First-principles data

## MoSi2 (space group I4/mmm, #139), Pd substituting for Si
r²SCAN results
Bader charge of Pd: -0.78 e
magnetic moment of Pd: 0 μB
relaxation volume: 5.2 Å³
shortest Pd-Si distance: 2.49 Å
shortest Pd-Mo distance: 2.69 Å

## bare Pd(111), surface Pd atom (bonded to 9 Pd, and to 2 C of the adsorbate; 0.4 Å above the adsorbate-free surface's top heavy atom) beside reacted Mo(CO)6 (split into C5MoO5 (on Pd) and CO (on Pd)), coverage 0.95 per nm²
r²SCAN on r²SCAN+rVV10 geometries results
remark: other products may be lower
Bader charge of Pd (ground state): 0.10 e
Bader charge of Pd (with the core hole, counting its charge): 0.29 e

## Mo2C (space group Pbcn, #60), Pd diffusing interstitially, b > c > a
r²SCAN results
Bader charge of Pd (at the transition state): -0.41 e
magnetic moment of Pd (at the transition state): 0 μB
relaxation volume (at the transition state): 16.3 Å³
shortest Pd-C distance (at the transition state): 2.33 Å
shortest Pd-Mo distance (at the transition state): 2.35 Å

## Cu (space group Fm-3m), cleavage through a sheet of Pd on Cu sites in the (100) plane, 3.92 Pd per nm² or 1 per 4 primitive cells of the plane, neutral cell, cut between atomic planes 1.79 Å apart, with Pd on the relaxed surface after cleaving
r²SCAN results
Bader charge of Pd: -0.36 e
shortest Pd-Cu distance: 2.53 Å
height of Pd above the outermost host atom: 0.13 Å

## an extra Pd atom in amorphous Ni50Ta50, relaxed from the largest voids, mean over sites
r²SCAN results
remark: a learned potential made the glass
Bader charge of Pd (at the easiest hop's saddle): -1.03 e
Bader volume of Pd (at the easiest hop's saddle): 17.3 Å³
magnetic moment of Pd (at the easiest hop's saddle): 0 μB
distance from Pd to its nearest atom (at the easiest hop's saddle): 2.41 Å